Relaxed structures from a DFT study of Si on Ti's site at the coherent twin boundary through the cations on (111) in TiN (Fm-3m)

They can include metastable forms and reference structures, such as a clean host or a free molecule. Learned potentials proposed many of the starting structures, and made any amorphous part.

A guest at one site (N126SiTi125), relaxed in r2SCAN:
252
Lattice="8.9782 0 0 -4.4891 7.7754 0 0 0 34.3876" pbc="T T T"
N 0.115 0.067 0.022
N 2.877 0.067 0.022
N 1.496 2.459 0.022
Si 1.496 0.864 1.139
Ti 5.985 3.456 1.148
Ti 4.519 0.864 1.155
Ti 7.452 0.864 1.155
Ti -0.015 3.482 1.155
Ti 3.008 3.482 1.155
Ti -1.482 6.021 1.155
Ti 1.496 6.048 1.156
Ti 4.474 6.021 1.155
N 0.119 1.659 2.27
N 2.874 1.659 2.27
N -2.993 7.049 2.27
N 5.985 1.733 2.373
N -1.501 4.317 2.373
N 1.496 4.318 2.368
N 4.494 4.317 2.373
N -0.002 6.912 2.368
N 2.994 6.912 2.368
Ti 1.496 2.599 3.603
Ti 4.5 2.598 3.58
Ti 7.471 2.598 3.58
Ti 0.005 5.186 3.575
Ti 2.988 5.186 3.575
Ti 5.985 5.171 3.58
Ti -1.49 7.772 3.603
Ti 1.496 7.77 3.575
Ti 4.483 7.772 3.603
N 1.496 0.864 4.819
N 4.49 0.871 4.81
N 7.481 0.871 4.81
N -0.006 3.453 4.81
N 2.999 3.453 4.81
N 5.985 3.456 4.802
N -1.502 6.043 4.81
N 1.496 6.048 4.82
N 4.494 6.043 4.81
Ti 0.005 1.725 6.034
Ti 2.988 1.725 6.034
Ti 5.985 1.716 6.029
Ti -1.487 4.325 6.029
Ti 1.496 4.31 6.027
Ti 4.479 4.325 6.029
Ti -2.993 6.917 6.034
Ti -0.008 6.916 6.027
Ti 3.001 6.916 6.027
N 2.994 -0.001 7.227
N 5.985 0 7.226
N 8.977 -0.001 7.227
N 1.496 2.593 7.227
N 4.491 2.593 7.221
N 7.48 2.593 7.221
N 0 5.183 7.226
N 2.993 5.183 7.226
N 5.985 5.181 7.221
Ti 1.496 0.864 8.517
Ti 4.49 0.865 8.523
Ti 7.481 0.865 8.523
Ti -0.002 3.456 8.523
Ti 2.994 3.456 8.523
Ti 5.985 3.456 8.52
Ti -1.497 6.046 8.523
Ti 1.496 6.048 8.521
Ti 4.49 6.046 8.523
N -0.001 0 9.816
N 2.993 0 9.816
N -1.496 2.592 9.814
N 1.496 2.592 9.816
N 4.489 2.592 9.814
N -2.993 5.184 9.814
N 0.001 5.184 9.816
N 2.992 5.184 9.816
N 1.496 7.775 9.816
Ti 0.001 1.727 11.003
Ti 2.992 1.727 11.003
Ti 5.985 1.728 11.001
Ti -1.496 4.32 11.001
Ti 1.496 4.32 11.002
Ti 4.489 4.32 11.001
Ti -2.993 6.913 11.003
Ti 0.001 6.911 11.002
Ti 2.992 6.911 11.002
N 1.496 0.864 12.225
N 4.489 0.864 12.225
N 7.482 0.864 12.225
N 0 3.456 12.225
N 2.993 3.456 12.225
N 5.985 3.456 12.223
N -1.496 6.047 12.225
N 1.496 6.048 12.227
N 4.489 6.047 12.225
Ti 0 0 13.464
Ti 2.993 0 13.464
Ti 5.985 0 13.465
Ti -1.497 2.592 13.466
Ti 1.496 2.592 13.464
Ti 4.489 2.592 13.466
Ti -2.993 5.183 13.466
Ti 0 5.183 13.465
Ti 2.993 5.183 13.465
N 0 1.728 14.679
N 2.993 1.728 14.679
N 5.985 1.728 14.679
N -1.496 4.32 14.679
N 1.496 4.32 14.679
N 4.489 4.32 14.679
N -2.993 6.911 14.679
N 0 6.911 14.679
N 2.993 6.911 14.679
Ti 1.496 0.864 15.896
Ti 4.49 0.864 15.895
Ti 7.481 0.864 15.895
Ti 0 3.456 15.895
Ti 2.993 3.456 15.895
Ti 5.985 3.456 15.895
Ti -1.496 6.047 15.895
Ti 1.496 6.048 15.896
Ti 4.489 6.047 15.895
N 0 0 17.122
N 2.993 0 17.122
N 5.985 0 17.122
N -1.496 2.592 17.122
N 1.496 2.592 17.122
N 4.489 2.592 17.122
N -2.993 5.184 17.122
N 0 5.184 17.122
N 2.993 5.184 17.122
Ti 0 1.728 18.348
Ti 2.993 1.728 18.348
Ti 5.985 1.728 18.348
Ti -1.496 4.32 18.348
Ti 1.496 4.32 18.347
Ti 4.489 4.32 18.348
Ti -2.993 6.912 18.348
Ti 0 6.912 18.347
Ti 2.993 6.912 18.347
N 1.496 0.864 19.565
N 4.489 0.864 19.565
N 7.482 0.864 19.565
N 0 3.456 19.565
N 2.993 3.456 19.565
N 5.985 3.456 19.565
N -1.496 6.047 19.565
N 1.496 6.048 19.565
N 4.489 6.047 19.565
Ti 0 0 20.78
Ti 2.993 0 20.78
Ti 5.985 0 20.78
Ti -1.496 2.592 20.78
Ti 1.496 2.592 20.78
Ti 4.489 2.592 20.78
Ti -2.993 5.184 20.78
Ti 0 5.183 20.78
Ti 2.993 5.183 20.78
N 0 1.728 22.019
N 2.993 1.728 22.019
N 5.985 1.728 22.019
N -1.497 4.319 22.019
N 1.496 4.319 22.018
N 4.489 4.319 22.019
N -2.993 6.911 22.019
N 0 6.912 22.018
N 2.993 6.912 22.018
Ti 1.496 0.864 23.239
Ti 4.489 0.863 23.24
Ti 7.482 0.863 23.24
Ti 0.001 3.456 23.24
Ti 2.992 3.456 23.24
Ti 5.985 3.456 23.239
Ti -1.496 6.048 23.24
Ti 1.496 6.048 23.235
Ti 4.489 6.048 23.24
N 0 0 24.43
N 2.993 0 24.43
N 5.985 -0.001 24.429
N -1.496 2.592 24.43
N 1.496 2.592 24.43
N 4.489 2.592 24.43
N -2.993 5.184 24.43
N 0.001 5.184 24.429
N 2.992 5.184 24.429
Ti 0 1.728 25.725
Ti 2.993 1.728 25.725
Ti 5.985 1.729 25.727
Ti -1.497 4.319 25.727
Ti 1.496 4.32 25.724
Ti 4.49 4.319 25.727
Ti -2.993 6.911 25.725
Ti 0 6.911 25.724
Ti 2.992 6.911 25.724
N 0.001 0.001 27.019
N 2.991 0.001 27.019
N 5.985 0 27.019
N -1.497 2.592 27.021
N 1.496 2.59 27.019
N 4.489 2.592 27.021
N -2.993 5.183 27.021
N 0 5.183 27.019
N 2.993 5.183 27.019
Ti 1.496 0.864 28.222
Ti 4.488 0.862 28.205
Ti 7.483 0.862 28.205
Ti 0.002 3.456 28.205
Ti 2.991 3.456 28.205
Ti 5.985 3.456 28.21
Ti -1.495 6.049 28.205
Ti 1.496 6.048 28.206
Ti 4.488 6.049 28.205
N -0.003 1.729 29.427
N 2.996 1.729 29.427
N 5.985 1.728 29.43
N -1.497 4.32 29.43
N 1.496 4.32 29.431
N 4.489 4.32 29.43
N -2.993 6.908 29.427
N 0.001 6.911 29.431
N 2.992 6.911 29.431
Ti 0.003 0.002 30.669
Ti 2.989 0.002 30.669
Ti 5.985 0.012 30.672
Ti -1.484 2.585 30.673
Ti 1.496 2.588 30.669
Ti 4.477 2.585 30.673
Ti -2.993 5.198 30.673
Ti -0.01 5.178 30.672
Ti 3.003 5.178 30.672
N 1.496 0.864 31.879
N 4.49 0.858 31.887
N 7.481 0.858 31.887
N 0.005 3.46 31.887
N 2.988 3.46 31.887
N 5.985 3.456 31.874
N -1.49 6.05 31.887
N 1.496 6.048 31.893
N 4.483 6.05 31.887
Ti -0.01 1.734 33.071
Ti 3.003 1.734 33.071
Ti 5.985 1.731 33.1
Ti -1.499 4.318 33.1
Ti 1.496 4.332 33.094
Ti 4.492 4.318 33.1
Ti -2.993 6.9 33.071
Ti 0.011 6.905 33.094
Ti 2.982 6.905 33.094
N -1.495 2.591 34.317
N 4.488 2.591 34.317
N -2.993 5.185 34.317
N 0.005 5.186 34.313
N 2.988 5.186 34.313
N 1.496 7.77 34.313
